Calculated properties

Q: What does r2SCAN+rVV10 give for CsSmMnSe3 in Cmcm, No. 63?
A: The main component Vzz of the EFG tensor at Cs is 4.86 ×10²¹ V/m², the EFG asymmetry (Cs) is 0.38, the size of the Cs NMR quadrupolar coupling CQ is 0.403 MHz, the Cs NQR frequency ν_NQR (highest line) is 0.085 MHz, the main component Vzz of the EFG tensor at Mn is -3.40 ×10²¹ V/m² and the EFG asymmetry (Mn) is 0.21.

Task: estimate the r2SCAN+rVV10 result for Tl2(SeH)Cl in P21/m, No. 11.
Answer: main component Vzz of the EFG tensor at Cl 1.60 ×10²¹ V/m², EFG asymmetry (Cl) 0.49, size of the Cl NMR quadrupolar coupling CQ 3.15 MHz and Cl NQR frequency ν_NQR (highest line) 1.64 MHz

Q: What does DFT (r2SCAN) give for CaCo3P2 in C2/m, No. 12?
A: The main component Vzz of the EFG tensor at Ca is -1.54 ×10²¹ V/m², the EFG asymmetry (Ca) is 0.44, the size of the Ca NMR quadrupolar coupling CQ is 1.52 MHz and the Ca NQR frequency ν_NQR (highest line) is 0.319 MHz.

Task: estimate the DFT (r2SCAN) result for Ba2Au7Sn in P-4m2, No. 115.
Answer: main component Vzz of the EFG tensor at Ba 3.16 ×10²¹ V/m², EFG asymmetry (Ba) 0.72, size of the Ba NMR quadrupolar coupling CQ 18.0 MHz, Ba NQR frequency ν_NQR (highest line) 9.76 MHz, main component Vzz of the EFG tensor at Sn -15.4 ×10²¹ V/m² and EFG asymmetry (Sn) 0.00

Q: What does r2SCAN+rVV10 give for Cs3Ce3PuSe8 in R-3m, No. 166?
A: The main component Vzz of the EFG tensor at Cs is -11.3 ×10²¹ V/m², the EFG asymmetry (Cs) is 0.54, the size of the Cs NMR quadrupolar coupling CQ is 0.939 MHz and the Cs NQR frequency ν_NQR (highest line) is 0.195 MHz.

Task: estimate the r2SCAN+rVV10 result for Ca2CdAs2 in Cmc21.
Answer: main component Vzz of the EFG tensor at Cd 5.49 ×10²¹ V/m² and EFG asymmetry (Cd) 0.54

Task: estimate the DFT (r2SCAN) result for LuRuGe in Pnma, No. 62.
Answer: main component Vzz of the EFG tensor at Lu -7.56 ×10²¹ V/m², EFG asymmetry (Lu) 0.59, size of the Lu NMR quadrupolar coupling CQ 638 MHz, Lu NQR frequency ν_NQR (highest line) 132 MHz, main component Vzz of the EFG tensor at Ru 4.14 ×10²¹ V/m² and EFG asymmetry (Ru) 0.52

Task: estimate the r2SCAN+U result for Ba2ScWO6 in R-3m, No. 166.
Answer: main component Vzz of the EFG tensor at Ba -2.78 ×10²¹ V/m², EFG asymmetry (Ba) 0.01, size of the Ba NMR quadrupolar coupling CQ 15.9 MHz, Ba NQR frequency ν_NQR (highest line) 7.93 MHz, main component Vzz of the EFG tensor at Sc -0.22 ×10²¹ V/m² and EFG asymmetry (Sc) 0.08

Task: estimate the DFT (r2SCAN) result for Co2RuInC in P4/mmm, No. 123.
Answer: main component Vzz of the EFG tensor at Co -3.00 ×10²¹ V/m², EFG asymmetry (Co) 0.34, size of the Co NMR quadrupolar coupling CQ 30.5 MHz, Co NQR frequency ν_NQR (highest line) 6.46 MHz, main component Vzz of the EFG tensor at Ru -6.96 ×10²¹ V/m² and EFG asymmetry (Ru) 0.00

Q: What does r2SCAN+rVV10 give for BaAg2Te2 in I4/mmm, No. 139?
A: The main component Vzz of the EFG tensor at Ag is -1.07 ×10²¹ V/m², the EFG asymmetry (Ag) is 0.00, the main component Vzz of the EFG tensor at Ba is 0.92 ×10²¹ V/m², the EFG asymmetry (Ba) is 0.00, the size of the Ba NMR quadrupolar coupling CQ is 5.23 MHz and the Ba NQR frequency ν_NQR (highest line) is 2.61 MHz.

Q: What does r2SCAN+rVV10 give for C13H16O3Si in Cc?
A: The main component Vzz of the EFG tensor at Si is 1.92 ×10²¹ V/m² and the EFG asymmetry (Si) is 0.16.

Q: What does DFT (r2SCAN) give for Y5Rh2Pt2 in Cmce, No. 64?
A: The main component Vzz of the EFG tensor at Rh is -7.46 ×10²¹ V/m² and the EFG asymmetry (Rh) is 0.10.

Task: estimate the DFT (r2SCAN) result for Y3Zn3In2 in Cmcm, No. 63.
Answer: main component Vzz of the EFG tensor at In 7.42 ×10²¹ V/m², EFG asymmetry (In) 0.63, size of the In NMR quadrupolar coupling CQ 138 MHz and In NQR frequency ν_NQR (highest line) 22.3 MHz

Q: What does r2SCAN+rVV10 give for MgInBi in Pnma, No. 62?
A: The main component Vzz of the EFG tensor at Mg is 0.33 ×10²¹ V/m², the EFG asymmetry (Mg) is 0.15, the size of the Mg NMR quadrupolar coupling CQ is 1.60 MHz, the Mg NQR frequency ν_NQR (highest line) is 0.477 MHz, the main component Vzz of the EFG tensor at In is -6.50 ×10²¹ V/m² and the EFG asymmetry (In) is 0.17.

Task: estimate the DFT (r2SCAN) result for ScHf2Ni4Ge2Si2 in Immm.
Answer: main component Vzz of the EFG tensor at Sc -0.18 ×10²¹ V/m², EFG asymmetry (Sc) 0.33, size of the Sc NMR quadrupolar coupling CQ 0.977 MHz, Sc NQR frequency ν_NQR (highest line) 0.207 MHz, main component Vzz of the EFG tensor at Hf -11.9 ×10²¹ V/m² and EFG asymmetry (Hf) 0.66

Task: estimate the DFT (r2SCAN) result for Y3RhPt in P21/c.
Answer: main component Vzz of the EFG tensor at Rh 7.05 ×10²¹ V/m² and EFG asymmetry (Rh) 0.97

Q: What does r2SCAN+rVV10 give for C8H17NSSi in P-1?
A: The main component Vzz of the EFG tensor at N is -6.64 ×10²¹ V/m², the EFG asymmetry (N) is 0.05, the size of the N NMR quadrupolar coupling CQ is 3.28 MHz, the N NQR frequency ν_NQR (highest line) is 2.51 MHz, the main component Vzz of the EFG tensor at Si is 0.83 ×10²¹ V/m² and the EFG asymmetry (Si) is 0.21.

Q: What does DFT (r2SCAN) give for Hf2MnAl3 in P63/mmc, No. 194?
A: The main component Vzz of the EFG tensor at Hf is -2.06 ×10²¹ V/m², the EFG asymmetry (Hf) is 0.95, the size of the Hf NMR quadrupolar coupling CQ is 168 MHz, the Hf NQR frequency ν_NQR (highest line) is 32.5 MHz, the main component Vzz of the EFG tensor at Mn is 0.90 ×10²¹ V/m² and the EFG asymmetry (Mn) is 0.97.

Task: estimate the DFT (r2SCAN) result for YNi6As4 in P-6m2, No. 187.
Answer: main component Vzz of the EFG tensor at Y -4.44 ×10²¹ V/m² and EFG asymmetry (Y) 0.00

Q: What does r2SCAN+rVV10 give for Ba2ZnSnN in P21/m, No. 11?
A: The main component Vzz of the EFG tensor at N is 1.74 ×10²¹ V/m², the EFG asymmetry (N) is 0.27, the size of the N NMR quadrupolar coupling CQ is 0.859 MHz and the N NQR frequency ν_NQR (highest line) is 0.702 MHz.

Task: estimate the DFT (r2SCAN) result for Zr5Al in P-62m, No. 189.
Answer: main component Vzz of the EFG tensor at Al -0.54 ×10²¹ V/m², EFG asymmetry (Al) 0.00, size of the Al NMR quadrupolar coupling CQ 1.90 MHz and Al NQR frequency ν_NQR (highest line) 0.571 MHz

Q: What does DFT (r2SCAN) give for Mn5Co in C2/m?
A: The main component Vzz of the EFG tensor at Co is -1.65 ×10²¹ V/m², the EFG asymmetry (Co) is 0.23, the size of the Co NMR quadrupolar coupling CQ is 16.7 MHz and the Co NQR frequency ν_NQR (highest line) is 3.56 MHz.

Task: estimate the r2SCAN+rVV10 result for SrMn2Sb2 in P-3m1, No. 164.
Answer: main component Vzz of the EFG tensor at Sr -0.76 ×10²¹ V/m², EFG asymmetry (Sr) 0.00, size of the Sr NMR quadrupolar coupling CQ 5.58 MHz, Sr NQR frequency ν_NQR (highest line) 0.930 MHz, main component Vzz of the EFG tensor at Mn -1.08 ×10²¹ V/m² and EFG asymmetry (Mn) 0.00

Q: What does DFT (r2SCAN) give for Li4Y3BiS8 in R-3m, No. 166?
A: The main component Vzz of the EFG tensor at Y is -0.88 ×10²¹ V/m², the EFG asymmetry (Y) is 0.79, the main component Vzz of the EFG tensor at Bi is -1.42 ×10²¹ V/m², the EFG asymmetry (Bi) is 0.00, the size of the Bi NMR quadrupolar coupling CQ is 14.5 MHz and the Bi NQR frequency ν_NQR (highest line) is 2.41 MHz.